Computed values

formula & space group & functional & remark & ΔH_f [eV per atom] \\
\hline
monoclinic La2SiO5 & P2_1/c, No. 14 & DFT (LDA) & doubtful: it includes the strain energy of another functional's geometry & -3.70 \\